TiMoSe3Te in P3m1 by PBE+rVV10L → N(E) within ~0.2 eV of E_F 0.314 states/eV per atom
MoReS3Se in No. 156, (0001) in-plane biaxial strain of +1.5% by r2SCAN+SOC → N(E) within ~0.2 eV of E_F 0.465 states/eV per atom
V4WCN4 in P3m1 by PBE → N(E) within ~0.2 eV of E_F 0.303 states/eV per atom
TiMoSi4 in No. 22 by WC → N(E) within ~0.2 eV of E_F 0.363 states/eV per atom
zinc-blende NbN in No. 216 by PW91 → N(E) within ~0.2 eV of E_F 0.705 states/eV per atom, ⟨v_F⟩ 3.638 10⁵ m/s
TaMoN2 in No. 164, with the lattice vectors of VMoN2 by PBE → N(E) within ~0.2 eV of E_F 0.338 states/eV per atom, ⟨v_F⟩ 6.869 10⁵ m/s
RbLaSi4 in No. 47 by PBEsol → N(E) within ~0.2 eV of E_F 0.322 states/eV per atom
Sn2CoZnS4 in No. 123, with the lattice vectors of Pb2CoZnS4 by optB86b-vdW → N(E) within ~0.2 eV of E_F 0.574 states/eV per atom, spin polarisation in the vicinity of the Fermi level -73.05 %
RhCo in No. 187, +2.4% (10-10) biaxial strain, out-of-plane dimension fixed by rSCAN → N(E) within ~0.2 eV of E_F 0.843 states/eV per atom, ⟨v_F⟩ 4.376 10⁵ m/s, spin polarisation in the vicinity of the Fermi level -52.19 %, largest local spin magnetic moment μ_spin 2.120 μ_B
GdPtHgMg in No. 216, external pressure of 1.5 GPa by r2SCAN → N(E) within ~0.2 eV of E_F 0.540 states/eV per atom, spin polarisation in the vicinity of the Fermi level -0.81 %, largest local spin magnetic moment μ_spin 7.082 μ_B
CuInSn in No. 107, external pressure of 3 GPa by r2SCAN (remark: doubtful) → N(E) within ~0.2 eV of E_F 0.442 states/eV per atom, ⟨v_F⟩ 9.934 10⁵ m/s
MnB2 in P6/mmm, -2.4% biaxial strain in the (11-20) plane by optB88-vdW (remark: not the ground state) → N(E) within ~0.2 eV of E_F 0.316 states/eV per atom, ⟨v_F⟩ 4.939 10⁵ m/s, spin polarisation in the vicinity of the Fermi level -0.29 %, largest local spin magnetic moment μ_spin 1.716 μ_B [experiment: unstrained MnB2 (P6/mmm): ordered moment 2.6 μB (for Mn, 77 K)]
Heusler Ni2MnSn in Fm-3m, -1.6% biaxial strain in the (111) plane by rSCAN → N(E) within ~0.2 eV of E_F 0.492 states/eV per atom, ⟨v_F⟩ 5.709 10⁵ m/s, spin polarisation in the vicinity of the Fermi level -22.54 %, largest local spin magnetic moment μ_spin 3.797 μ_B
MoHf3N4 in No. 166, external pressure of 1.5 GPa by r2SCAN+D3(BJ) → N(E) within ~0.2 eV of E_F 0.398 states/eV per atom
L12 Pd3Fe by r2SCAN → N(E) within ~0.2 eV of E_F 0.606 states/eV per atom, ⟨v_F⟩ 3.643 10⁵ m/s, spin polarisation in the vicinity of the Fermi level -51.09 %, largest local spin magnetic moment μ_spin 3.515 μ_B [experiment: ordered moment 3.1 μB (ordered, for Fe)]
CaPd2As2 in No. 139, +3% (001) biaxial strain, out-of-plane dimension fixed by LDA → N(E) within ~0.2 eV of E_F 0.390 states/eV per atom
ZrS in No. 129 by r2SCAN → N(E) within ~0.2 eV of E_F 0.588 states/eV per atom, ⟨v_F⟩ 5.515 10⁵ m/s
hexagonal close-packed Re, external pressure of 5 GPa by r2SCAN → N(E) within ~0.2 eV of E_F 0.790 states/eV per atom, ⟨v_F⟩ 5.809 10⁵ m/s, m.p. 3083 K [experiment: Re (P63/mmc) at ambient pressure: melting point 3180 °C (approximate)]
CsLi2CuS2 in P-6m2 by PBEsol → N(E) within ~0.2 eV of E_F 0.180 states/eV per atom
Hf3TiCN3 in No. 107 by PBE → N(E) within ~0.2 eV of E_F 0.306 states/eV per atom
Re3Fe3Pt2 in Amm2, -1.5% uniaxial strain along [001] by PBE → N(E) within ~0.2 eV of E_F 0.820 states/eV per atom, spin polarisation in the vicinity of the Fermi level 27.46 %, largest local spin magnetic moment μ_spin 1.952 μ_B
ReSeTe, freestanding sheet by LDA → N(E) within ~0.2 eV of E_F 0.794 states/eV per atom
Sn2PbSi in No. 160, uniaxially strained by -2% along [0001] by r2SCAN → N(E) within ~0.2 eV of E_F 0.086 states/eV per atom, energy difference ΔE with respect to the unstrained lattice 3.303 meV atom⁻¹, uniaxial stress σ (positive in tension) -1.605 GPa
Ba2BiTaO6 in No. 123, with the lattice vectors of Sr2BiTaO6 by AM05 (remark: doubtful) → N(E) within ~0.2 eV of E_F 0.108 states/eV per atom